Simulation summary

crystal, symmetry, system, theory, remark, result
CsMgBr3 (cesium magnesium bromide), P6_3/mmc, lattice fixed to that of CsCdBr3, PBE+D3(BJ), -, reciprocal of the direction-averaged inverse hole effective mass 1.520 m0
Ge5Si4Sn, I-4, +0.5% strain applied along the [001] axis, AM05, -, reciprocal of the direction-averaged inverse hole effective mass 0.124 m0
MoSe2Te2W, P-6m2, "(0001) in-plane biaxial strain of +1%, no out-of-plane cell relaxation", DFT (LDA), doubtful, reciprocal of the direction-averaged inverse hole effective mass 0.973 m0
CsPbF3 (cesium lead fluoride), Pm-3m, lattice fixed to that of CsCaF3, DFT (PBEsol), doubtful, reciprocal of the direction-averaged inverse hole effective mass 0.199 m0
CdSSe3Zn3, R3m, -1% strain applied along the [1-100] axis, DFT (r2SCAN), -, reciprocal of the direction-averaged inverse hole effective mass 0.336 m0; energy relative to the unstrained structure 0.530 meV atom⁻¹; uniaxial stress σ (positive in tension) -0.680 GPa
BaCaSn2O6 (barium calcium tin oxide), Amm2, -, DFT (PBEsol), doubtful, reciprocal of the direction-averaged inverse hole effective mass 1.361 m0
MgZnO2, P3m1, "+1.6% biaxial strain in the (0001) plane, other dimensions held", DFT (PBE), -, reciprocal of the direction-averaged inverse hole effective mass 0.904 m0; energy relative to the unstrained structure 5.443 meV atom⁻¹; average of the two in-plane principal stresses (tension taken as positive) 4.326 GPa
cubic K3Sb, Fm-3m, at 3 GPa, DFT (LDA), -, reciprocal of the direction-averaged inverse hole effective mass 0.789 m0